Calculated properties

insertion of SiHCl into the H3Si–NH2 bond; MP2 (PySCF, basis: jun-cc-pV(Q+d)Z); complex binding energy 93.35 kJ mol⁻¹; insertion barrier relative to separated reactants -31.12 kJ mol⁻¹; ΔE_r -213.44 kJ mol⁻¹
Si hopping along Si¹⁺-Si³⁺-O at a Si(110)/SiO2 interface, model C (entry 51: Si-Si 2.40 Å, Si-O-Si 141°) at -5.0% strain; PET-MAD (a learned potential); defect formation energy E_form, taking the atom in crystalline silicon as the reference 3.83 eV; hopping barrier 1.33 eV
substitutional Ga on Si site 1 of plane 3, with 4 Si nearest neighbors, in wide sample 6 of an amorphous Ti0.50Si0.50 contact to Si; a tunnelling model on HSE06+SOC; log₁₀(ρ_c in Ω·cm²) -8.96
(111) twist grain boundary (Σ7) of pure Cu; PET-MAD (a learned potential); grain boundary excess volume 0.112 Å
P for Si in plane 1 (site 1, with 4 Si as neighbours) at a contact of amorphous Pt0.50Si0.50 on Si, sample 1; PET-MAD (a learned potential, unrelaxed); E_seg (bulk → site) -0.235 eV
O adlayer on a monolayer Re film on Mo(110) under an imposed strain of -2%; PET-MAD (a learned potential); oxygen adsorption energy (θ = 1/4 ML) -4.02 eV; differential adsorption energy of oxygen on going from 1/4 to 1/2 monolayer -4.06 eV; oxygen adsorption energy for the coverage step from 1/2 to 1 ML -3.45 eV; vertical vibrational frequency of oxygen at a coverage of 1/4 monolayer 499 cm-1
Σ9(114) Mo GB interstitially co-doped with S (position 1) and C (position 3); LDA (SIESTA, on a learned potential's structure, single-ζ); specific grain boundary resistance 1.162 fΩ m²
O2 on an adsorbate-free zinc monolayer supported on cobalt (0001) at a strain of +1.3%; PET-MAD (a learned potential); energy barrier for O2 dissociation 0.00 eV; dissociative chemisorption energy ΔE_diss of O2 -5.10 eV